DFT results

DFT-r2SCAN run on low-density a-InGaZnO4 (ρ = 5.24 g/cm³), Zn atom (bonded to 4 O; 2.81 Å from the defect) at interstitial H (charge -1; as H on metal; nearest metals Ga at 1.6 Å, Zn at 2.4 Å, Zn at 2.4 Å, Zn at 2.8 Å and In at 3.0 Å) (remark: not checked against measurements; a learned potential made the glass; usually not the lowest form at this charge; without the cell's charged background, about 0.2 eV higher per unit of positive charge; with the core hole its sign may differ) finished: initial-state Zn 1s binding-energy shift (relative to its element's mean in the defect-free film) = 0.01 eV, initial-state Zn 1s binding-energy shift (relative to the same atom without the defect) = -0.04 eV